First-principles data

crystal & symmetry & system & functional & remark & ΔE_f [eV per atom] \\
\hline
NbSiC2 & P3m1 & - & vdW-DF-cx & doubtful: it includes the strain energy of another functional's geometry & 0.03 \\
tetragonal Ga3Mn2 & P4/m & spins ferromagnetic & GGA-PBEsol & - & -0.08 \\
monoclinic C2Cr3N2Ti & C2/m & - & HSE & - & -0.06 \\
monoclinic Ir2W & C2/m & - & r²SCAN+rVV10 & - & -0.23 \\
CrTi3C2N2 & P3m1 & - & r²SCAN & - & -0.83 \\
rhombohedral Cu2In2SbSn & R3m & - & HSE & - & 0.00 \\
tetragonal Ge3Pb & P-4m2 & - & mBEEF & - & 0.16 \\
AlGaSe3 & Pmm2 & - & r²SCAN & - & -0.85 \\